Computed values

| compound | symmetry | case | theory | surface energy [J/m²] |
|---|---|---|---|---|
| HfTi₂Co₄Sn₂Sb(121) | #44 | - | PBEsol | 1.99 |
| Ag₂ZnSn(102) | #123 | - | r²SCAN+rVV10 | 0.77 |
| nitrogen dioxide(201) | #11 | - | r²SCAN+rVV10 | 0.17 |
| gallia(103) | #70 | - | r2SCAN | 0.60 |
| Ta3CN | P3m1 | (10-13) surface | r2SCAN | 2.60 |
| Ti₄MnGaAl₂(201) | #47 | - | r2SCAN | 1.68 |
| Ag2ScAlO4 | P2/m | (11-1) surface | r2SCAN | 0.78 |
| Ga2SnTe | I-42d | (116) surface | r²SCAN+rVV10 | 0.65 |
| BaCaSi(101) | #62 | - | r2SCAN | 0.58 |
| Fe₂TaAl(110) | #8 | - | r2SCAN | 2.48 |
| TiMoFe₄(331) | #216 | - | r2SCAN | 2.70 |
| MoFe₃Al₆Si₂(111) | #123 | - | r2SCAN | 1.78 |
| Be₂SiSe₄(001) | #82 | - | r²SCAN+rVV10 | 0.68 |
| Al₅B₃C₆(33-1) | #8 | - | r2SCAN | 1.53 |
| Hg₃Cd₄Te₆I₂(100) | #8 | - | r²SCAN+rVV10 | 0.32 |
| copper thiochromite(311) | #227 | - | r2SCAN | 0.85 |
| Co₂RhGa₄(321) | #139 | - | r2SCAN | 1.41 |
| In₄W₈O₂₇(201) | #35 | - | r2SCAN | 0.63 |
| Zr₃O(01-12) | #166 | - | r2SCAN | 1.80 |
| manganese(II) orthosilicate(11-20) | #148 | - | r2SCAN | 1.06 |
| Nb₂Mn₃Si(10-11) | #194 | - | r2SCAN | 2.45 |
| K₁₆LiV₈Mn₇H₄₈(0001) | #164 | - | r²SCAN+rVV10 | 0.58 |